Simulation summary

Task: estimate the r2SCAN meta-GGA result for Ba2La3Si7 (P-62m).
Answer: electrons per atom (filled shells, Ba 5p) 5.9, band centre from the Fermi level (filled shells, Ba 5p) -13.69 eV, electrons per atom (filled shells, La 5d) 2.3, band centre from the Fermi level (filled shells, La 5d) -2.35 eV, electrons per atom (filled shells, La 4f) 0.2 and band centre from the Fermi level (filled shells, La 4f) -1.76 eV

Task: estimate the r2SCAN+rVV10 result for La5Sn2Te2 (Cmce).
Answer: electrons per atom (filled shells, La 5d) 2.2, band centre from the Fermi level (filled shells, La 5d) -1.92 eV, electrons per atom (filled shells, La 4f) 0.1, band centre from the Fermi level (filled shells, La 4f) -1.70 eV, electrons per atom (filled shells, Sn 5s) 1.3 and band centre from the Fermi level (filled shells, Sn 5s) -7.17 eV

Q: What does r2SCAN+rVV10 give for ZrGeTeSe3 (Cmc2_1)?
A: The electrons per atom (filled shells, Zr 4d) is 2.9, the electrons per atom (filled shells, Ge 4s) is 1.6, the band centre from the valence band top (filled shells, Ge 4s) is -8.13 eV, the electrons per atom (filled shells, Ge 4p) is 2.4, the electrons per atom (filled shells, Te 5s) is 1.8 and the band centre from the valence band top (filled shells, Te 5s) is -10.94 eV.

Q: What does r2SCAN meta-GGA give for calcium carbonate (CaCO3) (P-1)?
A: The electrons per atom (filled shells, C 2p) is 1.4, the band centre from the valence band top (filled shells, C 2p) is -5.93 eV, the electrons per atom (filled shells, O 2p) is 4.9 and the band centre from the valence band top (filled shells, O 2p) is -3.07 eV.

Task: estimate the r2SCAN meta-GGA result for CaAl7 (Fm-3m).
Answer: electrons per atom (filled shells, Al 3p) 2.1 and band centre from the Fermi level (filled shells, Al 3p) -3.71 eV

Q: What does r2SCAN meta-GGA give for BaNiAs2 (Fmm2)?
A: The electrons per atom (filled shells, As 4p) is 4.0 and the band centre from the Fermi level (filled shells, As 4p) is -3.07 eV.

Task: estimate the r2SCAN+rVV10 result for C11H14N4O2 (P1).
Answer: electrons per atom (filled shells, N 2p) 3.4 and band centre from the valence band top (filled shells, N 2p) -4.31 eV

Task: estimate the r2SCAN meta-GGA result for La2Cu3Sn (Fmmm).
Answer: electrons per atom (filled shells, La 5d) 2.2, band centre from the Fermi level (filled shells, La 5d) -2.08 eV, electrons per atom (filled shells, La 4f) 0.2, band centre from the Fermi level (filled shells, La 4f) -1.57 eV, electrons per atom (filled shells, Cu 3d) 9.7 and band centre from the Fermi level (filled shells, Cu 3d) -2.96 eV